Simulation summary

formula & space group & case & theory & remark & result \\
\hline
Cr2Lu2C3 & #12 & +0.8% biaxial strain parallel to (100) & DFT-r2SCAN & - & strain energy Es 1.135 meV atom⁻¹; mean biaxial stress (tension positive) 1.935 GPa \\
ordered Cs0.5Rb0.25K0.25CdP & #12 & (010)-plane biaxial strain: +2%, cell clamped out of plane & DFT-PBEsol & - & strain energy Es 4.759 meV atom⁻¹; mean biaxial stress (tension positive) 1.359 GPa \\
Rh5Hf & #65 & (100)-plane biaxial strain: +3%, cell clamped out of plane & DFT-r2SCAN & doubtful & strain energy Es 40.47 meV atom⁻¹ \\
MnAg2MgO4 & #10 & -1.5% biaxial strain parallel to (001) & MACE-MPA-0 (machine-learned potential) & - & strain energy Es 4.007 meV atom⁻¹; mean biaxial stress (tension positive) -3.551 GPa \\
rock-salt YN & - & (111)-plane biaxial strain: -1.5%, cell clamped out of plane & MACE-MPA-0+D3(BJ) (machine-learned potential) & - & strain energy Es 8.708 meV atom⁻¹; mean biaxial stress (tension positive) -6.652 GPa \\
ZnTe & #186 & (0001)-plane biaxial strain: +2%, cell clamped out of plane & DFT-r2SCAN & doubtful & strain energy Es 7.820 meV atom⁻¹ \\
NpOSe & #129 & under uniaxial strain of +2.4% in the [100] direction & MACE-MPA-0 (machine-learned potential) & - & strain energy Es 3.738 meV atom⁻¹; σ (uniaxial, tension positive) 2.811 GPa \\
ordered K0.5Na0.5SrCl3 & #146 & (10-10)-plane biaxial strain: -2.4%, cell clamped out of plane & PET-OMAD-S (machine-learned potential) & - & strain energy Es 5.297 meV atom⁻¹; mean biaxial stress (tension positive) -1.223 GPa \\
ordered In0.375Ga0.5Al0.125As & #6 & (010)-plane biaxial strain: +2%, cell clamped out of plane & DFT (LDA) & - & strain energy Es 9.406 meV atom⁻¹; mean biaxial stress (tension positive) 2.976 GPa \\
Ti4CrN4 & I4/m & +3.6% biaxial strain in the (001) plane, other dimensions held & CHGNet 0.3.0 (machine-learned potential) & - & strain energy Es 26.64 meV atom⁻¹; mean biaxial stress (tension positive) 10.58 GPa \\
Ni2FeTe4 & #12 & +0.5% biaxial strain parallel to (100) & PET-OMat-S (machine-learned potential) & - & strain energy Es 0.443 meV atom⁻¹; mean biaxial stress (tension positive) 0.686 GPa \\
ordered CdSnAs0.5Sb1.5 & #5 & -2.25% biaxial strain parallel to (100) & SG4 & - & strain energy Es 5.699 meV atom⁻¹; mean biaxial stress (tension positive) -1.245 GPa \\